formula & space group & functional & remark & net magnetic moment μ [Bohr magnetons per atom] \\
\hline
TaTlF$_{6}$ & R$\bar{3}$, rhombohedral & HSE & - & 0.0 \\
LaHCl$_{2}$ & P6$_{3}$/mmc, hexagonal & HSE & - & 0.0 \\
Cs2NiFeO4 & Cmc21 & r²SCAN+rVV10 & the magnetic order is undecided & 0.2 \\
FeErSi & P4/nmm, tetragonal & GGA-PBE & 4f moments left out & 0.0 \\
Pt$_{2}$Ba$_{2}$Ge & Fdd2, orthorhombic & GGA-PBE & - & 0.0 \\
GaAc$_{3}$O$_{6}$ & P2$_{1}$/c, monoclinic & HSE & - & 0.0 \\
Ag7Fe2O2Cl9 & Immm & r²SCAN+U+rVV10 & - & 0.0 \\
CuKO & I4/mmm, tetragonal & r²SCAN & - & 0.0 \\